{"formula": "tetragonal NaLaZr₂O₆", "sg": "P4/mmm", "case": "P = 16 GPa", "xc": "MACE-MPA-0 (machine-learned potential)", "cell volume per atom [Å^3/atom]": 13.2}
{"formula": "TaNb3C4", "sg": "C2/m", "xc": "PET-OMat-S (machine-learned potential)", "cell volume per atom [Å^3/atom]": 11.4}
{"formula": "monoclinic LaHfFe₄Si₄", "sg": "C2/m", "xc": "GGA-PBE", "cell volume per atom [Å^3/atom]": 14.8}
{"formula": "monoclinic Ti₃NiSi₄", "sg": "Pm", "case": "-0.75% [001] uniaxial strain", "xc": "MACE-MPA-0 (machine-learned potential)", "cell volume per atom [Å^3/atom]": 14.0}